The band of the twist of CH2 bonded to C and N (mixed with the wag of CH2 bonded to two C; the higher in wavenumber of 2 such; one mode per cell) at the reacting site after the step O-H* + SiMe3(NC4H8) → O-SiMe2(NC4H8)* + CH4 on α-cristobalite SiO2(101) surface with 4.9 single silanol groups per nm² (A_cell = 1.6 nm²) was studied in r2SCAN+rVV10 (remark: not checked against measurements; the product may have lower forms), where its infrared intensity (per cell, field normal to the surface) equals 2.5 km/mol.